Compound & Space group & Case & Method & Result \\
\hline
MnNb2O6 & C2/m & - & hybrid DFT (HSE06) & max. atomic spin moment m$_{s}$ 4.411 μB \\
ordered Al$_{2}$Se$_{1.5}$S$_{1.5}$ & Cm & -1% uniaxial strain along [001] & HSE06+D3(BJ) & calculated band-gap energy 2.2 eV \\